First-principles data

GW (G₀W₀@PBE) gives AlBNP [P3m1, trigonal] a calculated band gap of 2.10 eV.
revPBE predicts that δ′-niobium(III) nitride [P63/mmc, hexagonal] (under an applied pressure of 8 GPa) has a calculated band gap of 0.00 eV. Measurements on NbN (δ, cubic, Fm-3m) at ambient pressure find a band gap of 0 eV (a metal, no gap).